Simulation summary

When Zn<sub>2</sub>SiAs<sub>3</sub> in Imm2 is calculated with DFT-r2SCAN, the elastic constant (C11) is 98.0 GPa, the elastic constant (C12) is 37.3 GPa, the elastic constant (C13) is 56.4 GPa, the elastic constant (C22) is 138 GPa, the elastic constant (C23) is 53.0 GPa and the elastic constant (C33) is 120 GPa.

We ran DFT-HSE06 on Co<sub>2</sub>IO<sub>6</sub> in P2/m and found that its theoretical least direct gap is 1.81 eV and its theoretical band gap with spin-orbit coupling is 1.78 eV.